According to optB88-vdW, a neutral Ti-on-Pt antisite (site 1 of 2) in TiPt3Te8 (P-3m1) (36-atom cell) has a density of states within about 0.4 eV of the Fermi level of 0.580 states/eV per atom. According to DFT-HSE06, Hf substituting for Ta in TaNi5 (Cmmm) (1 in 6) has a density of states within about 0.4 eV of the Fermi level of 0.473 states/eV per atom. According to mBEEF, Re substituting for Mn in VMn2Al5 (I4/mmm) (1 in 8) (remark: doubtful) has a density of states within about 0.4 eV of the Fermi level of 0.402 states/eV per atom, a spin polarisation near the Fermi level of -20.21 %, a net spin moment of the cell of 17.04 μB and a largest spin moment on one atom of 2.847 μB. At the r2SCAN+D4 level, a neutral nitrogen vacancy (next to 4 Ga) in trigonal Ga3BN2P2 (P3m1) (32-atom cell) shows a density of states within about 0.4 eV of the Fermi level of 0.101 states/eV per atom. According to rMS-RPBEl, trigonal Zn2Al7 (P-31m) (remark: doubtful) has a density of states within about 0.4 eV of the Fermi level of 0.331 states/eV per atom. According to r2SCAN+SOC, MgPt2In (I4/mmm) has a density of states within about 0.4 eV of the Fermi level of 0.275 states/eV per atom. At the TM level, a neutral selenium vacancy (next to 3 Li, 2 Mn and 1 Sc) in monoclinic Li2ScMnSe4 (P2/m) (32-atom cell) shows a density of states within about 0.4 eV of the Fermi level of 0.149 states/eV per atom, a spin polarisation near the Fermi level of 97.66 %, a net spin moment of the cell of 18 μB and a largest spin moment on one atom of 4.251 μB. According to DFT-r2SCAN, orthorhombic Ca6Zn5Sn (Immm) has a density of states within about 0.4 eV of the Fermi level of 0.533 states/eV per atom. According to DFT-r2SCAN, nickel at the palladium position (site 2 of 5) in orthorhombic MnPd11 (Immm) (1 in 33) (remark: not the ground state) has a density of states within about 0.4 eV of the Fermi level of 1.085 states/eV per atom, a spin polarisation near the Fermi level of -26.01 %, a net spin moment of the cell of 24.73 μB and a largest spin moment on one atom of 4.264 μB. According to DFT-PBEsol, lithium at the copper position (12-fold site) in monoclinic Ag5Cu3 (C2/m) (1 in 9) has a density of states within about 0.4 eV of the Fermi level of 0.271 states/eV per atom. At the DFT-HSE06 level, a neutral aluminum vacancy in tetragonal CaAu2GaAl (P4/nmm) (30-atom cell) shows a density of states within about 0.4 eV of the Fermi level of 0.367 states/eV per atom. According to DFT-PBEsol, a neutral magnesium vacancy in cubic Mg2NiAg (Fm-3m) (32-atom cell) has a density of states within about 0.4 eV of the Fermi level of 0.451 states/eV per atom. According to r2SCAN+SOC, Lu substituting for Ba in BaCaNi2Si2 (P4mm) (1 in 4) has a density of states within about 0.4 eV of the Fermi level of 0.667 states/eV per atom. At the r2SCAN+rVV10 level, a neutral chromium antisite on the tungsten site in orthorhombic WCrB (Pnma) (24-atom cell) shows a density of states within about 0.4 eV of the Fermi level of 0.639 states/eV per atom. At the DFT-HSE06 level, tin at the silicon position in orthorhombic MgPtSi (Pnma) (1 in 16) shows a density of states within about 0.4 eV of the Fermi level of 0.235 states/eV per atom. According to DFT-PBEsol, tetragonal Ba2MgAl3Ge4 (P-4m2) has a density of states within about 0.4 eV of the Fermi level of 0.300 states/eV per atom. According to AM05, HfNiPdSn (F-43m) has a density of states within about 0.4 eV of the Fermi level of 0.490 states/eV per atom. According to rev-vdW-DF2, tetragonal Mg2Au9Zn (P4/mmm) (remark: doubtful) has a density of states within about 0.4 eV of the Fermi level of 0.296 states/eV per atom. According to rev-vdW-DF2, a neutral tantalum vacancy (site 2 of 2) in trigonal PtSnTa2Se8 (P3m1) (36-atom cell) has a density of states within about 0.4 eV of the Fermi level of 0.358 states/eV per atom. At the DFT-r2SCAN level, a neutral titanium vacancy (site 1 of 3) in trigonal Ti5TaAl2C4 (P-3m1) (48-atom cell) shows a density of states within about 0.4 eV of the Fermi level of 0.358 states/eV per atom. According to BEEF-vdW, orthorhombic PdNi2B (Cmcm) has a density of states within about 0.4 eV of the Fermi level of 0.733 states/eV per atom. According to DFT-HSE06, a neutral Al-on-Ag antisite (5-fold site) in BaAg2Al2 (P4/nmm) (30-atom cell) has a density of states within about 0.4 eV of the Fermi level of 0.452 states/eV per atom. According to MS-PBEl, a neutral nickel vacancy in cubic TiFeNiAl (F-43m) (32-atom cell) has a density of states within about 0.4 eV of the Fermi level of 0.439 states/eV per atom, a spin polarisation near the Fermi level of 42.74 % and a net spin moment of the cell of 4.003 μB. According to WC, PdPt2Si2 (P4/mbm) has a density of states within about 0.4 eV of the Fermi level of 0.181 states/eV per atom. At the DFT-PBEsol level, orthorhombic Ta2Mo4BC3 (Amm2) shows a density of states within about 0.4 eV of the Fermi level of 0.535 states/eV per atom, a shear modulus (Hill average) of 84.62 GPa, a Young's modulus (Hill average) of 232.6 GPa, a highest zone-centre vibration of the computed cell of 584.0 cm⁻¹, a Poisson's ratio (Hill average) of 0.374 and a longitudinal speed of sound in a polycrystal of 6.018 km/s. According to rMS-RPBEl, beta-Ti3Au (Pm-3n) has a density of states within about 0.4 eV of the Fermi level of 1.027 states/eV per atom. According to DFT-PBEsol, monoclinic Nb16ZrV (C2/m) has a density of states within about 0.4 eV of the Fermi level of 1.432 states/eV per atom and an energy of mixing from Nb8V and Nb8Zr in the I4/mmm structure of 11.38 meV/atom. At the optB88-vdW level, chromium at the molybdenum position in tetragonal MoCuAl4 (P4/mmm) (1 in 4) shows a density of states within about 0.4 eV of the Fermi level of 0.551 states/eV per atom, a spin polarisation near the Fermi level of 4.30 % and a largest spin moment on one atom of 2.797 μB. According to rev-vdW-DF2, a neutral niobium vacancy (site 3 of 3) in trigonal TaNbCN (P3m1) (48-atom cell) has a density of states within about 0.4 eV of the Fermi level of 0.350 states/eV per atom. At the DFT-PBEsol level, bismuth at the tin position (site 2 of 2) in trigonal HfNbSn2S8 (P3m1) (1 in 6) shows a density of states within about 0.4 eV of the Fermi level of 0.246 states/eV per atom. At the MS2 level, rhombohedral ZrNb3C4 (R-3m) shows a density of states within about 0.4 eV of the Fermi level of 0.328 states/eV per atom. At the DFT-r2SCAN level, tetragonal V2CrMo3Mn6 (I4mm) (remark: doubtful: the cells may be in different spin or electronic states, so their differences needn't come from the stated change) shows a density of states within about 0.4 eV of the Fermi level of 0.980 states/eV per atom and an energy of mixing from VCr2Mn3 and VMo2Mn3 in the P4/mmm structure of 93.29 meV/atom.